Calculations on Sr3YGaO6 (R-3c) with DFT (r2SCAN) yield a density of 5.51 g/cm³, an energy above competing phases of 20 meV/atom and a cohesive energy of 5.68 eV/atom.
With DFT (r2SCAN), we obtain for LaAl6 (P4_2/mnm) a formation energy of -0.2 eV per atom.